Calculated properties

MgHgTe2 in F-43m, neutral Hg vacancy, Hg-rich; r²SCAN+rVV10; formation energy: 1.82 eV
LiPdH2 in I41/amd; r2SCAN; bulk modulus: 91 GPa
GaAlGeO5 in #14; r2SCAN; bulk modulus: 239 GPa
C14 MgIr2, face: (0 0 1); r²SCAN, with faces that a learned potential relaxed and DFT didn't; formation energy of a 5 nm particle, from slabs that a learned potential relaxed and DFT didn't: -0.037 eV per atom
ScWN3 in R3c; HSE06; calculated band gap: 2.50 eV
Cs3In2AlTe6 in #140; r²SCAN+rVV10; bulk modulus: 20 GPa
RbYTi2O6 in P4/mmm; r2SCAN; volume: 14.9 Å³/atom
Ba26YO26N in #107; r²SCAN0; density: 6.05 g/cm³; energy above competing phases: 24 meV/atom
Co2RhPt in #10; r2SCAN; net magnetic moment: 1.36 μB/atom
Y2HfO5 in P-1; r2SCAN; volume: 13.5 Å³/atom
CsLiNi12Sb2O18 in #1; r²SCAN+U; net magnetic moment: 0.12 μB/atom
NaMg2Zr3 in #187; r²SCAN+rVV10; net magnetic moment: 0.00 μB/atom
LiAsTeO6 in #102; r²SCAN+rVV10; volume: 9.7 Å³/atom
V3Si5As in #5; r²SCAN+rVV10; net magnetic moment: 0.00 μB/atom
ScMo26 in #229; r2SCAN; formation energy: 0.00 eV/atom
Hf5Ir2Cu3AlSn4 in #5; HSE06; calculated band gap: 0.47 eV